Simulation summary

Al₂Ga₃Sb₅ (R3m, #160), -1.5% uniaxial deformation along [112̄0]; MACE-MPA-0 (machine-learned potential); V/N 30 Å³/atom
Sb (Pm-3m), at 2 GPa; r²SCAN; average DOS within approximately ±0.2 eV of the Fermi level 0.441 states/eV per atom; ⟨vF⟩ 16.81 10⁵ m/s
Mo₅N₈W₃ (P6̄m2, #187), (0001) in-plane biaxial strain of -2.25%, no out-of-plane cell relaxation; MACE-MPA-0 (machine-learned potential); strain-induced change in total energy 36.76 meV per atom; ⟨σ∥⟩ (tension positive) -28.27 GPa
SSe₂Sn₆Te₃ (C2/m, #12); PET-OMat-S (machine-learned potential); wavenumber of the lowest-lying optical phonon at the Brillouin zone centre (negative if imaginary) -47.33 cm⁻¹